Computed values

| compound | space group | system | theory | remark | result |
|---|---|---|---|---|---|
| Ag3PS3 | R3c | - | DFT (r2SCAN) | - | E_f -0.17 eV per atom |
| Pb2HfZrO6 | R3m | at 6 GPa | DFT-PBE | - | unit-cell parameter a 5.836 Å; c-axis lattice parameter 14.45 Å; crystallographic density Dx 9.122 g cm⁻³; average nearest-neighbor distance ⟨dNN⟩ 2.114 Å |
| ordered GaSe0.5S0.5 | P-6m2 | - | rev-vdW-DF2 | - | electron effective mass 0.15 mₑ |
| ZnAl2SiO6 | P-3m1 | at 1.5 GPa | DFT (LDA) | - | electron effective mass 0.45 mₑ |
| spinel FeCr2O4 | - | -2% uniaxial strain parallel to [110] | DFT-PBEsol | doubtful | D(E) averaged from about 0.4 eV below to about 0.4 eV above EF 0.453 states/eV per atom; electron spin polarization in an energy window around EF 84.36 % |
| ordered W0.6Mo0.4 | C2/m | (001) in-plane biaxial strain of -1.6% | EAM (force field) | - | average volume per atom 15.6 Å^3/atom |
| InAlO3 | P6_3/mmc | (10-10) in-plane biaxial strain of +1% | PET-OMAD-S (machine-learned potential) | without LO-TO splitting | ω_max(Γ) 726 cm⁻¹ |
| VSnS2Se2 | P3m1 | - | PBE+D3(BJ) | - | E_f -0.54 eV per atom |
| CaHoPd2 | Fm-3m | - | DFT-PBE | not the ground state | average Fermi velocity 0.406 10⁵ m/s; electron spin polarization in an energy window around EF -95.22 %; largest single-site spin moment (m_max) 3.599 μB |
| GaAl2As2Bi | P3m1 | - | PET-OMAD-S (machine-learned potential) | - | lowest ω_opt(Γ) (< 0 if imaginary) 39.63 cm⁻¹ |
| B2 NbRu | - | - | revTPSS | - | E_f -0.17 eV per atom |
| wurtzite GeC | P6_3mc | starting from the wurtzite structure | DFT-PBEsol | - | calculated bandgap 2.26 eV |